Simulation summary

Within PET-OMat-S (machine-learned potential), a (110)-oriented tetragonal WHfTe8 surface (space group P422) (18.7-Å-thick slab) is found to have a surface energy of 0.09 J/m2.
Within DFT-LDA, a (111)-oriented cubic Cs2TeCl6 surface (space group Fm-3m) (5.8-Å-thick slab) is found to have a surface energy of 0.12 J/m2.
a (001)-oriented tetragonal FeLiO2 surface (space group I41/amd) (4.1-Å-thick slab) was studied in MACE-MPA-0 (machine-learned potential), where its surface energy equals 0.79 J/m2.
a (100)-oriented orthorhombic CrWSi4 surface (space group Cmmm) (6.6-Å-thick slab) was studied in SevenNet-0 (machine-learned potential), where its surface energy equals 1.48 J/m2.
a (001)-oriented bcc Mo surface (9.5-Å-thick slab) was studied in DFT (PBE), where its surface energy equals 3.20 J/m2. In the lab, Mo (Im-3m) shows a mean surface energy of 2.6 J/m².
Within EAM (force field), a (100)-oriented ZrGa2-type Al2Ti surface (3.9-Å-thick slab) is found to have a surface energy of 1.17 J/m2.
Within DFT (PBE), a (010)-oriented monoclinic Co2AgLiO4 surface (space group C2/m) (4.3-Å-thick slab) (remark: doubtful: it includes the strain energy of another functional's geometry) is found to have a surface energy of 1.34 J/m2.
a (100)-oriented tetragonal InAl3 surface (space group I4/mmm) (6.3-Å-thick slab) was studied in r2SCAN meta-GGA (remark: doubtful: it includes the strain energy of another functional's geometry), where its surface energy equals 0.75 J/m2.
Within DFT (PBE), a (001)-oriented rocksalt ScN surface (space group Fm-3m) (9.0-Å-thick slab) is found to have a surface energy of 1.18 J/m2.
Within DFT (PBE), a (001)-oriented tetragonal NbTi2N3 surface (space group I4/mmm) (19.4-Å-thick slab) is found to have a surface energy of 1.28 J/m2.
Within SevenNet-l3i5 (machine-learned potential), a (11-20)-oriented rhombohedral Zn2STe surface (space group R3m) (4.0-Å-thick slab) is found to have a surface energy of 0.14 J/m2.
a (11-20)-oriented rhombohedral Ba2N surface (space group R-3m) (9.9-Å-thick slab) was studied in PET-OMat-S (machine-learned potential), where its surface energy equals 0.21 J/m2.
Within PET-OMat-S (machine-learned potential), a (110)-oriented cubic AlP surface (5.8-Å-thick slab) is found to have a surface energy of 0.93 J/m2.
Within r2SCAN meta-GGA, a (100)-oriented orthorhombic Mg3SSeTe surface (space group Imm2) (10.7-Å-thick slab) (remark: doubtful: it includes the strain energy of another functional's geometry) is found to have a surface energy of 0.48 J/m2.
Within SevenNet-0 (machine-learned potential), a (11-20)-oriented rhombohedral Al2InBSb4 surface (space group R3m) (8.4-Å-thick slab) is found to have a surface energy of 0.21 J/m2.
a (010)-oriented monoclinic GaInS3 surface (space group Cm) (3.8-Å-thick slab) was studied in DFT (PBEsol) (remark: doubtful: it includes the strain energy of another functional's geometry), where its surface energy equals 0.35 J/m2.
Within DFT-LDA, a (110)-oriented Heusler SnCo2Ti surface (space group Fm-3m) (4.3-Å-thick slab) (remark: doubtful: it includes the strain energy of another functional's geometry) is found to have a surface energy of 1.85 J/m2.
Within DFT (PBE), a (010)-oriented monoclinic MgSb2 surface (space group P21/m) (8.1-Å-thick slab) (remark: doubtful: it includes the strain energy of another functional's geometry) is found to have a surface energy of 0.32 J/m2.
Within DFT (PBEsol), a (10-10)-oriented C14 Cr2Hf surface (4.3-Å-thick slab) is found to have a surface energy of 2.89 J/m2.
a (010)-oriented monoclinic Zn2MgS3 surface (space group Cm) (17.2-Å-thick slab) was studied in CHGNet 0.3.0 (machine-learned potential), where its surface energy equals 0.40 J/m2.
a (001)-oriented C49 HfSi2 surface (space group Cmcm) (5.5-Å-thick slab) was studied in MACE-MPA-0 (machine-learned potential), where its surface energy equals 1.87 J/m2.
Within PET-OMat-S (machine-learned potential), a (010)-oriented orthorhombic CuAuSb surface (space group Pmm2) (6.3-Å-thick slab) is found to have a surface energy of 0.63 J/m2.
Within TPSS, a (10-11)-oriented trigonal Te surface (5.3-Å-thick slab) (remark: doubtful: it includes the strain energy of another functional's geometry) is found to have a surface energy of 0.44 J/m2.
a (100)-oriented D022-Ga3Ti surface (7.5-Å-thick slab) was studied in PET-OMat-S (machine-learned potential), where its surface energy equals 1.35 J/m2.
a (11-20)-oriented trigonal ZnHgSSe surface (space group P3m1) (10.1-Å-thick slab) was studied in DFT (PBEsol), where its surface energy equals 0.21 J/m2.
The (11-20) surface of In2Al3As4Sb (space group R3m) (6.3 Å film) was studied in DFT-LDA (remark: doubtful: it includes the strain energy of another functional's geometry), where its surface energy equals 0.77 J/m2.
Within DFT (PBE), a (100)-oriented tetragonal NiLaBN surface (space group P4/nmm) (7.4-Å-thick slab) (remark: doubtful: it includes the strain energy of another functional's geometry) is found to have a surface energy of 1.48 J/m2.
Within SevenNet-l3i5 (machine-learned potential), the (100) surface of ZrTiO4 (space group C2/m) (12.2 Å film) is found to have a surface energy of 0.78 J/m2.
The (010) surface of MgZn3O4 (space group Amm2) (11.9 Å film) was studied in PBE+D3(BJ) (remark: doubtful: it includes the strain energy of another functional's geometry), where its surface energy equals 2.84 J/m2.
a (001)-oriented monoclinic Ni2CoFe2Mn surface (space group P2/m) (18.3-Å-thick slab) was studied in DFT (PBE), where its surface energy equals 1.84 J/m2.
Within DFT-LDA, the (11-20) surface of rhombohedral Bi (space group R-3m) (11.5 Å film) (remark: doubtful: it includes the strain energy of another functional's geometry) is found to have a surface energy of 0.54 J/m2. In the lab, Bi (phase not stated) shows a mean surface energy of 0.5 J/m² (513 K).
a (10-10)-oriented 211 MAX phase AlV2C surface (10.1-Å-thick slab) was studied in r2SCAN meta-GGA (remark: doubtful: it includes the strain energy of another functional's geometry), where its surface energy equals 3.26 J/m2.